Simulation summary

compound; system; functional; remark; result
AlHMe2 adsorbed on bare NiSi(010), in the setting Pnma, whose b is the shortest axis; molecular adsorbate, areal density 0.89 nm⁻²; r2SCAN+rVV10; "partly dissociated, with a bond stretched by over 18%; the thin slab distorts; the surface is metastable, as it has a lower form; at best metastable, as a reacted form is lower in r2SCAN+rVV10"; "shortest bond from adsorbate Al to surface Si 2.49 Å; shortest bond from adsorbate H to surface Si 1.55 Å; largest Δd(Al-H) on adsorption 0.320 Å; largest Δd(Al-C) on adsorption 0.012 Å"
AlMeCl2 adsorbed on bare Si(100), with buckled dimers (p(2×2)); molecular adsorbate, areal density 0.85 nm⁻²; r2SCAN+rVV10; at best metastable, as a reacted form is lower in r2SCAN+rVV10; "shortest bond from adsorbate Al to surface Si 2.43 Å; shortest bond from adsorbate Cl to surface Si 2.31 Å; largest Δd(Al-Cl) on adsorption 0.285 Å; largest Δd(Al-C) on adsorption 0.010 Å; largest Δd(C-H) on adsorption 0.002 Å"